According to r²SCAN, YWFe11 (Imm2) has a net magnetic moment of 1.99 μB/atom.

At the r²SCAN level, TlEuMo2O8 (Pbcn) shows an energy above hull of 0.0 meV/atom, a cohesive energy of 5.48 eV/atom, a density of 5.79 g/cm³ and a formation energy with spin-orbit coupling of -2.285 eV/atom.

According to r2SCAN+U, RaCr(PO4)2 (C2/m) has a field gradient Vzz (Ra) of -26.1 ×10²¹ V/m², a field gradient's asymmetry (Ra) of 0.42, a field gradient Vzz (Cr) of -6.23 ×10²¹ V/m², a field gradient's asymmetry (Cr) of 0.94, a quadrupole coupling size (Cr) of 22.6 MHz and a highest NQR line (Cr) of 12.9 MHz.

According to r²SCAN, YAgS2 (Pnma) has a formation energy of -1.52 eV/atom.

According to r²SCAN, Ca2YTcO6 (P21/c) has a mean spins with what they induce (Tc) of 2 μB.

According to r²SCAN, Au2GaBi (C2/m) has an interband ε2 (3 eV) of 9.1 and an interband ε2 (5 eV) of 4.1.

According to r²SCAN, CaPd15Bi4 (P4/mmm) has a resistivity times mean free path along worst axis of 55.5 ×10⁻¹⁶ Ω m².

At the r²SCAN level, NiAsP (P213) shows a quadrupole coupling size (As) of 40.1 MHz, a highest NQR line (As) of 20.1 MHz, a field gradient Vzz (P) of 2.82 ×10²¹ V/m² and a field gradient's asymmetry (P) of 0.00.

According to HSE, Ca3Ni2Cu2Sb4 (P-3m1) has a computed band gap with spin-orbit coupling of 0.00 eV.

According to r2SCAN shifted to the HSE06 gap, PdAuF6 (P-1) has a computed onset above band gap of 0.51 eV, an onset of direct absorption at 10 per μm of 2.35 eV, a direct absorption at 589 nm of 0.00 per μm and an efficiency of an ideal solar cell 0.5 μm thick by direct absorption of 13.1 %.

At the r2SCAN+rVV10 level, C13H10ClN3O3 (P-1) shows a formation energy of -0.21 eV/atom.

At the r2SCAN+rVV10 shifted to the HSE06 gap level, ordered Na0.6Li0.4I0.6Br0.4 (I4/mmm) shows a refractive index at 589 nm (across c) of 1.84 and a refractive index at 589 nm (along c) of 1.83.

At the r2SCAN+U level, Cu2FeTi3(PO4)6 (P1) shows an electrons per atom (filled shells, P 3p) of 1.0, a band centre from the Fermi level (filled shells, P 3p) of -6.90 eV, an electrons per atom (filled shells, O 2p) of 5.0 and a band centre from the Fermi level (filled shells, O 2p) of -4.67 eV.

According to r²SCAN, ordered BaGe0.5Si0.5 (P21/m) has a colour CIELAB (L*) of 69, a colour CIELAB (a*) of 2, a colour CIELAB (b*) of -3 and a colour CIELAB (C*) of 4.

At the r²SCAN level, Ca2Pd4Ge3As (P-4m2) (remark: metallic, and in good metals electrons carry most of the heat) shows a bulk over shear modulus of 5.69, a longitudinal sound speed of 4.17 km/s, a transverse sound speed of 1.57 km/s, a mean sound speed of 1.78 km/s, a Debye temperature of 199 K and a minimum lattice thermal conductivity of 0.57 W/(m K).

At the r²SCAN level, BaPtF6 (R-3) shows a computed band gap of 3.22 eV.

At the r²SCAN level, Sr2Ir2Zn (Immm) shows a plasma frequency of 4.02 eV, a rms Fermi velocity of 5.59 ×10⁵ m/s, a resistivity times mean free path of 18.2 ×10⁻¹⁶ Ω m², a lowest plasma frequency of 2.38 eV, a highest plasma frequency of 5.28 eV and a resistivity times mean free path along best axis of 11.7 ×10⁻¹⁶ Ω m².

According to r2SCAN+rVV10 shifted to the HSE06 gap, RbOH·3H2O (P21/c) has a refractive index at 589 nm (along b) of 1.48, a refractive index at 589 nm (at 12° from a) of 1.48 and a refractive index at 589 nm (at 46° from c) of 1.50.

According to r²SCAN, Sr3Cu4 (Cmcm) has a bulk modulus of 39 GPa.

At the r²SCAN level, Lu2Ir2O7 (Fd-3m) shows a mean Bader basin volume (Lu) of 11.6 Å³, a mean Bader basin volume (Ir) of 12.6 Å³ and a mean Bader basin volume (O) of 11.3 Å³.

At the r2SCAN+U level, Sr2MnRuO6 (I4/m) shows an elastic constant (C11) of 295 GPa, an elastic constant (C12) of 98.0 GPa, an elastic constant (C13) of 115 GPa, an elastic constant (C33) of 190 GPa, an elastic constant (C44) of 76.7 GPa and an elastic constant (C66) of 96.2 GPa.

According to r2SCAN+SOC, C8H24N4O20P4 (P-1) has a valence spin splitting of 0.00 meV, a valence spin splitting coefficient α of 0.00 eV Å, a conduction spin splitting of 0.00 meV and a conduction spin splitting coefficient α of 0.00 eV Å.

According to r²SCAN, LiMg2NpO6 (R3) has a nearest neighbours (Np–O) of 2.01 Å, a nearest neighbours (Mg–O) of 2.03 Å and a nearest neighbours (Li–O) of 2.08 Å.

According to r²SCAN, Cu3GaF8 (C2) has a volume of 12.9 Å³/atom.

At the r2SCAN+rVV10 shifted to the HSE06 gap level, ordered Ba0.5Sr0.5S (R-3m) shows an onset of direct absorption at 1 per μm of 3.52 eV, a computed onset above band gap of 0.32 eV, an onset of direct absorption at 10 per μm of 3.72 eV, a direct absorption at 589 nm of 0.00 per μm and an efficiency of an ideal solar cell 0.5 μm thick by direct absorption of 1.1 %.

According to r²SCAN, Ca2Bi2O5 (P21/c) has a hydrostatic bulk modulus of 47.4 GPa.

According to r²SCAN, V6W5Mn (Immm) has an electrons per atom (filled shells, V 3d) of 3.9, a band centre from the Fermi level (filled shells, V 3d) of -1.70 eV, an electrons per atom (filled shells, W 5d) of 5.1, a band centre from the Fermi level (filled shells, W 5d) of -2.26 eV, an electrons per atom (filled shells, Mn 3d) of 5.7 and a band centre from the Fermi level (filled shells, Mn 3d) of -2.28 eV.

At the r2SCAN+U level, LiFeAlF6 (P42nm) shows a Curie Weiss temperature of -0.58 K.

At the r2SCAN+rVV10 level, AgCuZrTe3 (C2/m) shows a formation energy of -0.59 eV/atom.

According to r2SCAN+rVV10, Ca3PtSn3Bi2 (P-62m) has a states at Fermi level with spin-orbit coupling of 0.41 per eV per atom.

At the r2SCAN+U level, NbVMoO6 (C2/c) shows an electrons per atom (filled shells, Nb 4d) of 2.5, a band centre from the valence band top (filled shells, Nb 4d) of -5.57 eV, an electrons per atom (filled shells, V 3d) of 3.1, a band centre from the valence band top (filled shells, V 3d) of -2.66 eV, an electrons per atom (filled shells, Mo 4d) of 3.7 and a band centre from the valence band top (filled shells, Mo 4d) of -4.12 eV.

According to r²SCAN, Y5TiN6 (C2/m) has a states at the Fermi level of 0.15 per eV per atom.